Simulation summary

Calculations on the (111) surface of LuIn3 (Pm-3m) (5.2 Å film) with DFT (r2SCAN) yield a calculated electronic band gap of 0.0 eV. Measurements on bulk LuIn3 (AuCu3 type, Pm-3m) find a band gap of 0 eV (a metal, no gap).
With DFT (r2SCAN), we obtain for the (111) surface of antifluorite Mg2Ge (Fm-3m) (7.3 Å film) a mean NN distance of 2.714 Å, a film thickness measured between the outermost atomic centers of 5.134 Å and a separation of the closest pair of atoms of 2.677 Å.
With DFT (r2SCAN), we obtain for CdI2-type tin diselenide a calculated smallest valence-to-conduction band gap at the same k-point of 1.221 eV. Measurements on it find a smallest direct gap of 1.62 eV (CdI2 type, single crystal, 300 K, forbidden direct transitions, optical absorption edge).
With r2SCAN+rVV10, we obtain for a Cd atom occupying a Ga lattice site (Cd(Ga)) (site 2 of 4) in Ga4N3P (P3m1) (on 1 of 16 sublattice sites) an electronic density of states near the Fermi level (within about 0.4 eV) of 0.050 states/eV per atom.
Calculations on the (001) surface of orthorhombic PtSi (Pnma) (6.0 Å film) with DFT (PBEsol) (remark: doubtful: it includes the strain energy of another functional's geometry) yield a surface energy of 1.7 J m⁻².
Calculations on a (0001) film of Ti (about 12 Å thick) with DFT (PBEsol) yield an electronic density of states near the Fermi level (within about 0.2 eV) of 0.966 states/eV per atom.
With SevenNet-l3i5 (machine-learned potential), we obtain for a neutral Al vacancy in Ga2AlAs3 (P3m1) (54-atom cell, from the pure elements) a ΔEf of 2.3 eV.
With PBE+D3(BJ), we obtain for a Si atom occupying an In lattice site (Si(In)) (next to 1 Ga and 3 Te) in In3GaTe2Se2 (P3m1) (16.7% Si-doped) a cell length a of 4.100 Å, a lattice parameter c of 16.58 Å, a ⟨d⟩ from the doped site to its 4 NNs of 2.576 Å and a relative variation of the volume per atom of -2.572 %.